When a Ga atom (bonded to 4 O; 3.07 Å from the defect) at an O vacancy (charge +2; the missing O was bonded to 3 Ga; nearest metals Ga at 2.3 Å, Ga at 2.3 Å, Ga at 2.5 Å, Ga at 3.1 Å and Ga at 3.1 Å) in amorphous Ga2O3 is calculated with LAK on r²SCAN geometries (remark: such values missed their lab check; a learned potential made the glass), the quadrupole coupling C_Q of ⁷¹Ga is -27.2 MHz.

When a Ga atom (bonded to 4 O; 2.09 Å from the defect) at an O vacancy (charge +2; the missing O was bonded to 3 Ga; nearest metals Ga at 2.1 Å, Ga at 2.4 Å, Ga at 2.5 Å, In at 3.2 Å and Ga at 3.3 Å) in amorphous ternary oxide containing indium and gallium in a mole ratio of 1 to 2 is calculated with HSE06 on r²SCAN geometries (remark: such values missed their lab check; a learned potential made the glass), the quadrupole coupling C_Q of ⁷¹Ga is 34.7 MHz.

We ran HSE06 on r²SCAN geometries on a Ga atom (with a share of the trapped electrons; neighbours O at 1.87, 1.88 and 1.91 Å; nearest metal Ga at 2.38 Å; 4.16 Å from the defect) at interstitial H (charge -1; as a hydroxyl; nearest metals Ga at 2.6 Å, Ga at 2.6 Å, Ga at 2.8 Å, Ga at 2.8 Å and In at 3.0 Å) in amorphous ternary oxide containing indium and gallium in a mole ratio of 1 to 5 (remark: such values missed their lab check; a learned potential made the glass; the structure isn't a minimum in HSE06; metals trap two of the electrons, and in HSE06 such forms are almost never as stable as charge +1; includes a lasting rearrangement of the glass; the sign means little, as η is near 1) and found that its quadrupole coupling C_Q of ⁷¹Ga is -18.4 MHz and its field-gradient asymmetry η is 0.88.

When a Ga atom (bonded to 4 O; 3.96 Å from the defect) at an O vacancy with one H 4.2 Å away (charge -1; as H on metal; the missing O was bonded to 1 Ga and 3 Zn; the metals nearest to the vacant site are Zn at 1.4 Å, Zn at 1.4 Å, Zn at 1.6 Å, Zn at 3.4 Å and Zn at 3.4 Å) in amorphous In-Ga-Zn oxide (In:Ga:Zn = 1:3:6) is calculated with DFT-r2SCAN (remark: such values missed their lab check; a learned potential made the glass; metals trap two of the electrons, and in HSE06 such forms are almost never as stable as charge +1), the quadrupole coupling C_Q of ⁷¹Ga is -21.0 MHz and the field-gradient asymmetry η is 0.39.

When a Ga atom (bonded to 4 O; 3.65 Å from the defect) at an O vacancy (charge 0; the missing O was bonded to 2 Ga and 1 Zn; nearest metals Zn at 1.6 Å, Ga at 1.7 Å, Ga at 1.7 Å, Ga at 3.2 Å and Ga at 3.7 Å) in amorphous ternary oxide containing gallium and zinc in a mole ratio of 5 to 1 is calculated with LAK on r²SCAN geometries (remark: such values missed their lab check; a learned potential made the glass), the quadrupole coupling C_Q of ⁷¹Ga is 14.6 MHz.

We ran HSE06 on r²SCAN geometries on a Ga atom (bonded to 4 O; 2.52 Å from the defect) at an O vacancy (charge +2; the missing O was bonded to 2 Ga and 1 Zn; nearest metals Ga at 2.3 Å, Ga at 2.5 Å, Ga at 2.6 Å, Zn at 3.1 Å and Ga at 3.4 Å) in amorphous ternary oxide containing gallium and zinc in a mole ratio of 2 to 1 (remark: such values missed their lab check; a learned potential made the glass) and found that its quadrupole coupling C_Q of ⁷¹Ga is -11.7 MHz.

We ran DFT-r2SCAN on a Ga atom (bonded to 4 O; 3.39 Å from the defect) at an O vacancy holding one H (charge -1; as H on metal; the missing O was bonded to 1 In and 2 Ga; nearest metals Ga at 1.8 Å, Ga at 2.0 Å, In at 2.5 Å, Zn at 3.3 Å and Ga at 3.4 Å) in amorphous In-Ga-Zn oxide (In:Ga:Zn = 1:4:1) (remark: such values missed their lab check; a learned potential made the glass; it may ionize in a larger cell; metals trap two of the electrons, and in HSE06 such forms are almost never as stable as charge +1) and found that its quadrupole coupling C_Q of ⁷¹Ga is 27.2 MHz and its field-gradient asymmetry η is 0.56.

When a Ga atom (bonded to 5 O; 2.45 Å from the defect) at interstitial H (charge +1; as a hydroxyl; nearest metals Ga at 2.4 Å, In at 2.6 Å, Ga at 2.7 Å, Ga at 2.7 Å and In at 3.2 Å) in a-In–Ga–Zn–O with cation ratio In:Ga:Zn = 3:2:1 is calculated with HSE06 on r²SCAN geometries (remark: such values missed their lab check; a learned potential made the glass), the quadrupole coupling C_Q of ⁷¹Ga is -18.2 MHz.

We ran DFT-r2SCAN on a Ga atom (bonded to 4 O at 1.81 to 1.89 Å) in a-In–Ga–Zn–O with cation ratio In:Ga:Zn = 2:3:1 (defect-free, quenched sample 3) (remark: such values missed their lab check; a learned potential made the glass) and found that its quadrupole coupling C_Q of ⁷¹Ga is -16.1 MHz and its field-gradient asymmetry η is 0.36.

We ran DFT-r2SCAN on a Ga atom (bonded to 4 O at 1.82 to 1.87 Å) in amorphous Ga-Zn oxide (Ga:Zn = 1:1) (defect-free, quenched sample 8) (remark: such values missed their lab check; a learned potential made the glass) and found that its quadrupole coupling C_Q of ⁷¹Ga is 10.1 MHz and its field-gradient asymmetry η is 0.72.